{"formula": "tetragonal GeSn3O4", "sg": "P4mm", "case": "lattice fixed to that of CdSn3O4", "xc": "HSE06@PBE", "computed Eg (direct) [eV]": 2.135}
{"formula": "trigonal W4S5Se3", "sg": "P3m1", "xc": "PBE+D3(BJ)", "ΔEf [eV/atom]": -0.79}
{"formula": "Ga3InN4", "sg": "P-43m", "xc": "PET-OMat-S (machine-learned potential)", "volume [A^3/atom]": 12.8}
{"formula": "trigonal Mo2Se3Te", "sg": "P3m1", "case": "ordered P3m1 structure with 24% unlike-atom pairs", "xc": "PBE+D3(BJ)", "volume [A^3/atom]": 20.7}